Crystal	Space group	System	Method	Mean outward relaxation of the nearest neighbours around the defect [Å]	max. displacement of host atoms [Å]
TiNi9Si2	P4/mmm, tetragonal	neutral V_Ti, 48-atom cell	r²SCAN	-0.039	0.078